DFT results

Formula & Symmetry & expt. & Functional & Result \\
\hline
KB₄CN₃ & P6̄m2 & - & QSGW with the vertex & Eg (QSGW with vertex corrections) 3.35 eV; minimum vertical gap Eg,dir at the vertex-corrected QSGW level 3.35 eV \\
sodium molybdenum oxide (Na₂Mo₂O₇) & C2/m & - & QSGW with the vertex & Eg (QSGW with vertex corrections) 6.92 eV; minimum vertical gap Eg,dir at the vertex-corrected QSGW level 7.05 eV \\
SnGe₃(SeO₃)₈ & R3̄ & - & QSGW with the vertex & Eg (QSGW with vertex corrections) 6.87 eV; minimum vertical gap Eg,dir at the vertex-corrected QSGW level 7.04 eV \\
magnesium beryllium telluride (MgBeTe₂) & I4̄2d & - & QSGW with the vertex & Eg (QSGW with vertex corrections) 3.57 eV; minimum vertical gap Eg,dir at the vertex-corrected QSGW level 3.57 eV \\
Hf7O13(TeO3) & P1 & - & QSGW with the vertex & Eg (QSGW with vertex corrections) 6.04 eV \\
chalcopyrite GaAlAs2 & I-42d & - & QSGW with the vertex & Eg (QSGW with vertex corrections) 2.40 eV; minimum vertical gap Eg,dir at the vertex-corrected QSGW level 2.40 eV \\
sodium lithium antimonide (NaLi₂Sb) & Fm3̄m & - & QSGW with the vertex & Eg (QSGW with vertex corrections) 1.84 eV; minimum vertical gap Eg,dir at the vertex-corrected QSGW level 2.94 eV \\
LaTiTaO6 & P312 & - & QSGW with the vertex & Eg (QSGW with vertex corrections) 6.19 eV; minimum vertical gap Eg,dir at the vertex-corrected QSGW level 6.27 eV \\
ordered Mg₀.₅Hg₀.₅Te & I4̄2d & - & QSGW with the vertex & Eg (QSGW with vertex corrections) 2.01 eV; minimum vertical gap Eg,dir at the vertex-corrected QSGW level 2.01 eV \\
potassium silver phosphide (K₂AgP) & Cmcm & - & QSGW with the vertex & Eg (QSGW with vertex corrections) 2.37 eV; minimum vertical gap Eg,dir at the vertex-corrected QSGW level 2.50 eV \\
chalcopyrite CdSnP₂ & - & band gap = 1.17 eV (chalcopyrite), band gap = 1.14 eV & QSGW with the vertex & Eg (QSGW with vertex corrections) 1.20 eV; minimum vertical gap Eg,dir at the vertex-corrected QSGW level 1.20 eV \\
cesium lithium scandium oxide (CsLi₂ScO₃) & Ama2 & - & QSGW with the vertex & Eg (QSGW with vertex corrections) 6.79 eV; minimum vertical gap Eg,dir at the vertex-corrected QSGW level 6.79 eV \\